r2SCAN+SOC predicts that the (100) face of tetragonal V8Mo (space group I4/mmm) (film thickness 17.9 Å) (remark: doubtful: it includes the strain energy of another functional's geometry) has a surface formation energy of 2.71 J/m2.